DFT results

Compound  Symmetry  System  Functional  Remark  Result
TiP-type HfAs  P63/mmc  (10-11) surface  r²SCAN  -  γ_surf 1.36 J m⁻²
Cl2Mo9O26  Cm  -  HSE  -  calculated electronic band gap 2.62 eV
BiO9Ru3 (0001) surface  P3c1  -  r2SCAN+rVV10  may be polar  γ_surf 1.14 J m⁻²
B4CoFe3Y4  Pmm2  -  PBEsol+DMFT at 600 K with a fixed double counting, paramagnetic  -  DMFT spectral gap in the paramagnetic state 0.0 eV; m*/m_DFT from DMFT 1.67; Sommerfeld constant per formula unit calculated within DMFT 42.5 mJ/(mol K²); max. local √⟨m_z²⟩ (DMFT) 2.00 μ_B; largest long-lived local moment along one axis in paramagnetic DMFT 0.96 μ_B
IrSc2  I4/mcm  -  r²SCAN  -  total magnetic moment per atom 0.00 μB/atom
CaIr2O5  Pm  -  r²SCAN  -  D_calc 9.26 g/cm3; energy relative to the most stable decomposition products 92 meV atom⁻¹; E_coh 5.27 eV per atom
FeMn2N2 (110) surface  I4/mmm  -  r²SCAN  -  γ_surf 0.94 J m⁻²
O4OsSc  I41md  -  HSE  -  calculated lowest direct bandgap 1.68 eV; calculated energy gap including spin-orbit interaction 1.56 eV; D_calc 7.29 g/cm3; energy relative to the most stable decomposition products -36 meV atom⁻¹
KLi3Ti2F12  R-3c  start: r²SCAN  G0W0@r2SCAN  -  minimum direct gap from r²SCAN-based G₀W₀ 9.91 eV; minimum direct gap minus fundamental gap from G0W0 on top of r2SCAN 0.02 eV
Co2TaO5  P-1  -  HSE  -  ΔHf -2.04 eV per atom
BeCrN2  R3m  -  r²SCAN  -  D_calc 4.88 g/cm3; energy relative to the most stable decomposition products 168 meV atom⁻¹; E_coh 4.99 eV per atom
GeMg2P4Sn  Pc  -  r²SCAN  -  total magnetic moment per atom 0.00 μB/atom